{"formula": "monoclinic ordered Sc0.5In0.5N", "sg": "C2/m", "xc": "PET-OMAD-S (machine-learned potential)", "lowest optical phonon at the zone centre (negative if imaginary) [cm⁻¹]": 98.79}
{"formula": "cubic tungsten carbide", "sg": "Fm-3m", "case": "-1.5% isotropic strain within the (110) plane", "xc": "rev-vdW-DF2", "lowest optical phonon at the zone centre (negative if imaginary) [cm⁻¹]": 402.8}